PET-OMat-S (machine-learned potential) gives Ti₃ZrBi₂P₂ [P3̄m1] (P3m1 chemical order, 4% hetero-pairs) (remark: doubtful: a label or description may not fit the structure that was computed) an energy difference ΔE with respect to the P3m1 arrangement having 27% dissimilar-atom pairs of 1.808 meV per atom.